r2SCAN run on BaMg₂FeH₈ in P-3m1, No. 164 finished: mean phonon frequency (Ba) = 92 cm-1, mean phonon frequency (Mg) = 243 cm-1, mean phonon frequency (Fe) = 271 cm-1, mean phonon frequency (H) = 1059 cm-1
r2SCAN run on AgTiTeO₆ in C2/c, No. 15 finished: mean phonon frequency (Ag) = 133 cm-1, mean phonon frequency (Ti) = 297 cm-1, mean phonon frequency (Te) = 238 cm-1, mean phonon frequency (O) = 455 cm-1
r2SCAN run on In₂Ga₄O₉ in P-3c1, No. 165 finished: mean phonon frequency (In) = 182 cm-1, mean phonon frequency (Ga) = 227 cm-1, mean phonon frequency (O) = 462 cm-1
r2SCAN+rVV10 run on TlBa3US6 in R-3c finished: mean phonon frequency (Tl) = 47 cm-1, mean phonon frequency (Ba) = 83 cm-1, mean phonon frequency (U) = 116 cm-1, mean phonon frequency (S) = 196 cm-1
r2SCAN+rVV10 run on YTe₂ in P4/nmm, No. 129 finished: mean phonon frequency (Y) = 113 cm-1, mean phonon frequency (Te) = 96 cm-1
r2SCAN run on Nd₃MnGaS₇ in P6₃, No. 173 finished: mean phonon frequency (Nd) = 105 cm-1, mean phonon frequency (Mn) = 144 cm-1, mean phonon frequency (Ga) = 187 cm-1, mean phonon frequency (S) = 235 cm-1
r2SCAN run on luzonite-type In₀.₂₅Ga₀.₇₅N finished: mean phonon frequency (In) = 175 cm-1, mean phonon frequency (Ga) = 232 cm-1, mean phonon frequency (N) = 572 cm-1
r2SCAN run on LaNiSi₂ in Cmcm, No. 63 finished: mean phonon frequency (La) = 124 cm-1, mean phonon frequency (Ni) = 187 cm-1, mean phonon frequency (Si) = 263 cm-1